Computed values

Hf1 O14 Y4 Zr3 (R-3m, #166), +1.5% biaxial strain in the (0001) plane by vdW-DF-cx -> calculated smallest direct gap 2.960 eV
Br5 Cl1 Cs2 Zr1 (I4mm, #107) by LAK -> calculated smallest direct gap 3.280 eV
O6 Sc1 Ta1 Zr1 (P4_2nm, #102), +0.75% shear strain between [001] and [110] by HSE06 -> calculated smallest direct gap 5.043 eV
Ag3 F7 Zn2 (I4/mmm, #139), at 16 GPa by HSE06 -> calculated smallest direct gap 3.604 eV
Pt2 S5 Se3 Te2 (P1, #1) by HSE12s -> calculated smallest direct gap 0.824 eV
In7 Te10 (R32, #155), at 3 GPa by PBEsol -> calculated smallest direct gap 0.818 eV
TiPtS2Se2 (P-3m1), -1.5% biaxial strain in the (11-20) plane by B3LYP -> calculated smallest direct gap 0.623 eV
C3H3BrN2O3 (P2_1/m, #11), +0.5% biaxial strain in the (001) plane by HISS -> calculated smallest direct gap 4.707 eV